{"formula": "TiTa2Ru", "sg": "I4/mmm", "xc": "PET-MAD-S 1.6 (machine-learned potential)", "single-crystal elastic constant C44 [GPa]": 103.7, "isotropic Poisson ratio (VRH)": 0.276, "isotropic aggregate VP [km s⁻¹]": 4.784, "transverse elastic wave velocity in the polycrystal [km s⁻¹]": 2.661, "θD from elastic constants [K]": 346.9}
{"formula": "rhombohedral NaCaMgInBr6", "sg": "R3", "xc": "MACE-MPA-0 (machine-learned potential)", "single-crystal elastic constant C44 [GPa]": 10.88, "isotropic Poisson ratio (VRH)": 0.308, "isotropic aggregate VP [km s⁻¹]": 3.126, "transverse elastic wave velocity in the polycrystal [km s⁻¹]": 1.646, "θD from elastic constants [K]": 172.7}
{"formula": "rhombohedral Hg3ZnSe2Te2", "sg": "R3m", "xc": "PET-OMat-S (machine-learned potential)", "single-crystal elastic constant C44 [GPa]": 12.91, "isotropic Poisson ratio (VRH)": 0.332, "isotropic aggregate VP [km s⁻¹]": 2.884, "transverse elastic wave velocity in the polycrystal [km s⁻¹]": 1.447, "θD from elastic constants [K]": 152.2}
{"formula": "trigonal ScCu2GaO4", "sg": "P-3m1", "xc": "PET-OMat-S+D3(BJ) (machine-learned potential)", "single-crystal elastic constant C44 [GPa]": 16.80, "isotropic Poisson ratio (VRH)": 0.364, "isotropic aggregate VP [km s⁻¹]": 6.208, "transverse elastic wave velocity in the polycrystal [km s⁻¹]": 2.867, "θD from elastic constants [K]": 420.5}